DFT results

metathesis reaction MoOF₄ + AlCl₃ → MoOClF₃ + AlCl₂F in the gas phase / ωB97X-D3(BJ) / r(Mo–Cl) for the bond formed in the first product 2.26 angstrom / Mayer bond order (MBO) of the newly formed Mo–Cl bond in the first product 1.08 / Hirshfeld partial charge on the Mo atom of the first product 1.05 e / length of the newly formed Al–F bond in the second product 1.64 angstrom / second-product Mayer bond order for the newly created Al–F bond 1.15 / Hirshfeld charge at the Al center of the second product 0.64 e
gaseous MoCl3(NH2), name: amidotrichloromolybdenum / ωB97X-D3(BJ) / molybdenum–chlorine distance (centre to ligand) 2.252 angstrom / distance between the molybdenum and nitrogen atoms 1.886 angstrom / minimum bond angle θ(Cl–Mo–Cl) 106 degrees / largest angle subtended at Mo by two Cl atoms 117 degrees / narrowest Cl–Mo–N angle 97 degrees / ∠(Cl–Mo–N)_max 114 degrees
the gas-phase ligand exchange MoOCl3 + SiH3N(CH3)2 → MoO(N(CH3)2)Cl2 + SiH3Cl / ωB97X-D3(BJ) / distance between the Mo and Cl atoms of the reacting bond in the first reactant 2.24 angstrom / Mayer bond order of the reacting Mo-Cl bond in the first reactant 1.09 / net charge on the Mo atom in reactant 1 by Hirshfeld partitioning 0.76 e / length of the reacting Si–N bond in the second reactant 1.72 angstrom / second-reactant Mayer bond order for the Si–N bond that undergoes reaction 1.11 / q(Si) (Hirshfeld, second reactant) 0.34 e
transition state for gas-phase ligand exchange between MoOCl₃ and SiH(CH₃)₃ to give MoH(O)Cl₂ and SiCl(CH₃)₃, on the doublet potential energy surface / ωB97X-D3(BJ) / breaking Mo–Cl bond length 2.38 angstrom / Mo–Cl Mayer BO (bond being broken) 0.70 / breaking Si–H bond length 1.76 angstrom / Si–H Mayer BO (bond being broken) 0.32 / bond-forming Mo···H distance 1.74 angstrom / Mayer bond order of the forming Mo-H bond 0.57
MoO₂Cl₂ + HI → MoO₂ClI + HCl (gas-phase protonolysis) / ωB97X-D3(BJ) / distance between the Mo and Cl atoms of the reacting bond in the first reactant 2.24 angstrom / Mayer bond order of the reacting Mo-Cl bond in the first reactant 1.00 / net charge on the Mo atom in reactant 1 by Hirshfeld partitioning 0.89 e / length of the reacting H–I bond in the second reactant 1.61 angstrom / second-reactant Mayer bond order for the H–I bond that undergoes reaction 0.99
transition state of the gas-phase protolysis MoO2Cl2 + CH3CH(CH3)OH → MoO2(CH3CH(CH3)O)Cl + HCl, singlet-state reaction / ωB97X-D3(BJ) / breaking Mo–Cl bond length 2.78 angstrom / Mo–Cl Mayer BO (bond being broken) 0.43 / breaking H–O bond length 1.29 angstrom / H–O Mayer BO (bond being broken) 0.31 / bond-forming Mo···O distance 1.97 angstrom / Mayer bond order of the forming Mo-O bond 0.64
the gas-phase ligand exchange MoO2Br2 + Al(CH3)2Cl → MoO2BrCl + Al(CH3)2Br / ωB97X-D3(BJ) / r(Mo–Cl) for the bond formed in the first product 2.24 angstrom / Mayer bond order (MBO) of the newly formed Mo–Cl bond in the first product 1.00 / Hirshfeld partial charge on the Mo atom of the first product 0.86 e / length of the newly formed Al–Br bond in the second product 2.27 angstrom / second-product Mayer bond order for the newly created Al–Br bond 1.12 / Hirshfeld charge at the Al center of the second product 0.55 e
gaseous MoCl2Br2, name: dibromodichloromolybdenum / ωB97X-D3(BJ) / molybdenum–chlorine distance (centre to ligand) 2.220 angstrom / molybdenum–bromine distance (centre to ligand) 2.362 angstrom / Br–Mo–Br interatomic angle 108 degrees / narrowest Br–Mo–Cl angle 109 degrees / ∠(Br–Mo–Cl)_max 110 degrees / Cl–Mo–Cl interatomic angle 111 degrees
transition state (MoCl₅ + Si(OH)₂(OSiH₃)₂ → Mo(OSi(OH)(OSiH₃)₂)Cl₄ + HCl, gas phase), doublet path; second reactant: a molecular model of a geminal silanol; surface modeled: silica / ωB97X-D3(BJ) / breaking Mo–Cl bond length 2.60 angstrom / Mo–Cl Mayer BO (bond being broken) 0.61 / breaking H–O bond length 1.28 angstrom / H–O Mayer BO (bond being broken) 0.31 / bond-forming Mo···O distance 1.95 angstrom / Mayer bond order of the forming Mo-O bond 0.69
pre-reaction complex in the gas-phase reaction of MoCl₅ with Si(OH)(CH₃)(OSiH₃)₂ to give Mo(OSi(CH₃)(OSiH₃)₂)Cl₄ and HCl, doublet; second reactant: a molecular model of a silanol beside a methyl; surface modeled: a low-k organosilicate / ωB97X-D3(BJ) / molybdenum–chlorine distance for the bond that the reaction cleaves 2.31 angstrom / molybdenum-chlorine bond order from Mayer analysis for the bond that the reaction breaks 1.09 / hydrogen–oxygen distance for the bond that the reaction cleaves 0.97 angstrom / hydrogen-oxygen bond order from Mayer analysis for the bond that the reaction breaks 0.89 / r(Mo–O) for the bond made in the reaction 2.22 angstrom / Mayer bond index of the Mo-O bond that the reaction creates 0.29
transition state of the gas-phase reaction MoOCl4 + Si(OCH3)(OSiH3)3 → MoO(OSi(OSiH3)3)Cl3 + CH3Cl, singlet path; second reactant: a molecular model of a methoxy group; surface modeled: silica / ωB97X-D3(BJ) / breaking Mo–Cl bond length 2.58 angstrom / Mo–Cl Mayer BO (bond being broken) 0.61 / breaking C–O bond length 2.14 angstrom / C–O Mayer BO (bond being broken) 0.22 / bond-forming Mo···O distance 1.95 angstrom / Mayer bond order of the forming Mo-O bond 0.63
gas-phase silylation reaction MoCl₄ + SiH₂Cl₂ → Mo(SiHCl₂)Cl₃ + HCl / ωB97X-D3(BJ) / distance between the Mo and Cl atoms of the reacting bond in the first reactant 2.22 angstrom / Mayer bond order of the reacting Mo-Cl bond in the first reactant 1.12 / net charge on the Mo atom in reactant 1 by Hirshfeld partitioning 0.61 e / length of the reacting H–Si bond in the second reactant 1.47 angstrom / second-reactant Mayer bond order for the H–Si bond that undergoes reaction 0.94
metathesis reaction MoCl₅ + SiH(CH₃)₃ → MoHCl₄ + SiCl(CH₃)₃ in the gas phase / ωB97X-D3(BJ) / distance between the Mo and Cl atoms of the reacting bond in the first reactant 2.28 angstrom / Mayer bond order of the reacting Mo-Cl bond in the first reactant 1.13 / net charge on the Mo atom in reactant 1 by Hirshfeld partitioning 0.65 e / length of the reacting Si–H bond in the second reactant 1.49 angstrom / second-reactant Mayer bond order for the Si–H bond that undergoes reaction 0.94 / q(Si) (Hirshfeld, second reactant) 0.36 e
abstraction reaction MoOCl₄ + CH₃ → MoOCl₃ + CH₃Cl in the gas phase / ωB97X-D3(BJ) / distance between the Mo and Cl atoms of the reacting bond in the first reactant 2.27 angstrom / Mayer bond order of the reacting Mo-Cl bond in the first reactant 1.09 / net charge on the Mo atom in reactant 1 by Hirshfeld partitioning 0.82 e
gaseous MoCl3Br⁺, doublet, cation of: bromotrichloromolybdenum / ωB97X-D3(BJ) / molybdenum–chlorine distance (centre to ligand) 2.155 angstrom / distance between the molybdenum and bromine atoms 2.291 angstrom / narrowest Br–Mo–Cl angle 107 degrees / ∠(Br–Mo–Cl)_max 111 degrees / minimum bond angle θ(Cl–Mo–Cl) 107 degrees / largest angle subtended at Mo by two Cl atoms 114 degrees
MoOCl₄ + HI → MoOCl₃I + HCl (gas-phase protonolysis) / ωB97X-D3(BJ) / distance between the Mo and Cl atoms of the reacting bond in the first reactant 2.27 angstrom / Mayer bond order of the reacting Mo-Cl bond in the first reactant 1.09 / net charge on the Mo atom in reactant 1 by Hirshfeld partitioning 0.82 e / length of the reacting H–I bond in the second reactant 1.61 angstrom / second-reactant Mayer bond order for the H–I bond that undergoes reaction 0.99
encounter complex for gas-phase conversion of MoOCl₄ and AlH(CH₃)₂ into MoH(O)Cl₃ and Al(CH₃)₂Cl by ligand exchange, 2S+1 = 1 / ωB97X-D3(BJ) / molybdenum–chlorine distance for the bond that the reaction cleaves 2.46 angstrom / molybdenum-chlorine bond order from Mayer analysis for the bond that the reaction breaks 0.69 / aluminum–hydrogen distance for the bond that the reaction cleaves 1.59 angstrom / aluminum-hydrogen bond order from Mayer analysis for the bond that the reaction breaks 0.95 / r(Mo–H) for the bond made in the reaction 4.09 angstrom / Mayer bond index of the Mo-H bond that the reaction creates 0.00
encounter complex for gas-phase conversion of MoO₂Cl₂ and Al(C₂H₅)₃ into MoO₂(C₂H₅)Cl and Al(C₂H₅)₂Cl by ligand exchange, 2S+1 = 1 / ωB97X-D3(BJ) / molybdenum–chlorine distance for the bond that the reaction cleaves 2.22 angstrom / molybdenum-chlorine bond order from Mayer analysis for the bond that the reaction breaks 1.06 / aluminum–carbon distance for the bond that the reaction cleaves 1.98 angstrom / aluminum-carbon bond order from Mayer analysis for the bond that the reaction breaks 1.00 / r(Mo–C) for the bond made in the reaction 3.79 angstrom / Mayer bond index of the Mo-C bond that the reaction creates 0.00
gas-phase reaction MoCl5 + Si(OOH)(OSiH3)3 → Mo(OOSi(OSiH3)3)Cl4 + HCl, second reactant: a molecular model of a hydroperoxide; surface modeled: silica / ωB97X-D3(BJ) / distance between the Mo and Cl atoms of the reacting bond in the first reactant 2.28 angstrom / Mayer bond order of the reacting Mo-Cl bond in the first reactant 1.13 / net charge on the Mo atom in reactant 1 by Hirshfeld partitioning 0.65 e / length of the reacting H–O bond in the second reactant 0.97 angstrom / second-reactant Mayer bond order for the H–O bond that undergoes reaction 0.96
the gas-phase reaction MoCl5 + cyclo[NHSiH2NHSiH2] → Mo(NHSiH2NHSiH2Cl)Cl4, second reactant: a molecular model of a silazane ring of two Si; surface modeled: silicon nitride / ωB97X-D3(BJ) / distance between the Mo and Cl atoms of the reacting bond in the first reactant 2.28 angstrom / Mayer bond order of the reacting Mo-Cl bond in the first reactant 1.13 / net charge on the Mo atom in reactant 1 by Hirshfeld partitioning 0.65 e
entrance-channel complex of the gas-phase MoCl₅ + SiH(NH₂)₃ → MoHCl₄ + SiCl(NH₂)₃ reaction, doublet; second reactant: a molecular model of a hydride on nitride; surface modeled: silicon nitride / ωB97X-D3(BJ) / molybdenum–chlorine distance for the bond that the reaction cleaves 2.29 angstrom / molybdenum-chlorine bond order from Mayer analysis for the bond that the reaction breaks 1.09 / silicon–hydrogen distance for the bond that the reaction cleaves 1.47 angstrom / silicon-hydrogen bond order from Mayer analysis for the bond that the reaction breaks 0.98 / r(Mo–H) for the bond made in the reaction 3.74 angstrom / Mayer bond index of the Mo-H bond that the reaction creates 0.00
complex between the products MoO₂Cl and HCl of the gas-phase MoO₂Cl₂ + H abstraction reaction, total electron spin 1/2 / ωB97X-D3(BJ) / molybdenum–chlorine distance for the bond that the reaction cleaves 2.53 angstrom / molybdenum-chlorine bond order from Mayer analysis for the bond that the reaction breaks 0.44 / r(H–Cl) for the bond made in the reaction 1.30 angstrom / Mayer bond index of the H-Cl bond that the reaction creates 0.89
metathesis reaction MoOCl₃ + AlI₃ → MoOCl₂I + AlClI₂ in the gas phase / ωB97X-D3(BJ) / distance between the Mo and Cl atoms of the reacting bond in the first reactant 2.24 angstrom / Mayer bond order of the reacting Mo-Cl bond in the first reactant 1.09 / net charge on the Mo atom in reactant 1 by Hirshfeld partitioning 0.76 e / length of the reacting Al–I bond in the second reactant 2.43 angstrom / second-reactant Mayer bond order for the Al–I bond that undergoes reaction 1.29 / q(Al) (Hirshfeld, second reactant) 0.35 e
metathesis reaction MoOCl₄ + Al(C₂H₅)₃ → MoO(C₂H₅)Cl₃ + Al(C₂H₅)₂Cl in the gas phase / ωB97X-D3(BJ) / distance between the Mo and Cl atoms of the reacting bond in the first reactant 2.27 angstrom / Mayer bond order of the reacting Mo-Cl bond in the first reactant 1.09 / net charge on the Mo atom in reactant 1 by Hirshfeld partitioning 0.82 e / length of the reacting Al–C bond in the second reactant 1.96 angstrom / second-reactant Mayer bond order for the Al–C bond that undergoes reaction 1.03 / q(Al) (Hirshfeld, second reactant) 0.57 e